DFT results

second transition state in the aqueous cleavage of the Ti-N bond of Ti(OOH)(OH)2-NHTi(OH)3 (a cluster model of titanium nitride in peroxide) by HCl, 3 further explicit waters, etchant at 1 mol/L, its parts already together, a path on which the metal first binds the new group; at this point: Ti-N breaks | B3LYP-D4/C-PCM | internuclear distance of the scissile Ti–N bond to the leaving group 3.182 Å | magnitude of the imaginary vibrational frequency 78 cm^-1
intermediate of the gas-phase ligand exchange Ti(N(CH3)2)4 + BH3 → TiH(N(CH3)2)3 + BH2N(CH3)2, 2S+1 = 1, both reactant-side and product-side bonds present | ωB97X-D3(BJ) | Ti–N separation for the bond that undergoes scission in the reaction 2.15 Å | bond order (Mayer) of the Ti–N bond broken on going from reactants to products 0.41 | B–H separation for the bond that undergoes scission in the reaction 1.25 Å | bond order (Mayer) of the B–H bond broken on going from reactants to products 0.76 | Ti–H distance (bond formed in the reaction) 2.11 Å | titanium-hydrogen bond order from Mayer analysis for the bond that the reaction forms 0.16
the first transition state in the aqueous cleavage of the Ti-N bond of Ti(OOH)(OH)2-NHTi(OH)3 (a cluster model of titanium nitride in peroxide) by HF, 3 further explicit waters, etchant at 1 mol/L, a path on which the metal first binds the new group; at this point: Ti-F forms and H transfer | B3LYP-D4/C-PCM | internuclear distance of the scissile Ti–N bond to the leaving group 2.078 Å | magnitude of the imaginary vibrational frequency 30 cm^-1 | Ti···F distance for the bond being formed 3.369 Å | angle of the bond being formed to the leaving-group bond 64 deg
the second transition state in the aqueous cleavage of the Ti-N bond of Ti(OH)3-NHTi(OH)3 (a cluster model of the oxidised surface of a nitride of Ti) by HBr, 3 further explicit waters, etchant at 1 mol/L, its parts already together, a path on which the metal first binds the new group; at this point: Ti-N breaks | B3LYP-D4/C-PCM | internuclear distance of the scissile Ti–N bond to the leaving group 3.156 Å | magnitude of the imaginary vibrational frequency 70 cm^-1